Computed values

Crystal, Symmetry, Functional, Volume per atom [Å3/atom]
NbAl2, "P63/mmc, hexagonal", r2SCAN meta-GGA, 15.7
Ga16Al15BAs32, "I-42m, tetragonal", r²SCANh, 22.4
VIn3Al8Sb12, "P1, triclinic", r²SCAN+rVV10, 30.5
Cs3Ag2F6, I4/mmm, r²SCAN+rVV10, 20.5